DFT results

At the DFT-PBEsol level, Ti2V4MoWSi4 in Cm shows a cell volume per atom of 14 A^3/atom.

At the DFT (r2SCAN) level, the V-Ir compound V5Ir in No. 65 (biaxially strained by +1.5% in the (100) plane) shows a maximum first-shell V–neighbour separation r_max of 3.021 Å and an out-of-plane strain ε⊥ for the (100) orientation of -1.738 %.